An O atom (bonded to 3 In and 1 Ga; 3.06 Å from the defect) at an O vacancy (charge 0; the missing O was bonded to 3 In and 1 Ga; nearest metals Ga at 1.4 Å, In at 1.8 Å, In at 2.3 Å, In at 2.9 Å and Ga at 3.7 Å) in non-crystalline In–Ga–Zn oxide with [In]:[Ga]:[Zn] = 3:2:1 was studied in r²SCAN (remark: not checked against measurements; a learned potential made the glass; the structure isn't a minimum in HSE06; with the core hole its sign may differ), where its initial-state oxygen 1s core-electron binding energy minus its mean value in the film without defects equals -0.41 eV and its defect-induced initial-state shift in the O 1s binding energy of the same atom equals -0.17 eV.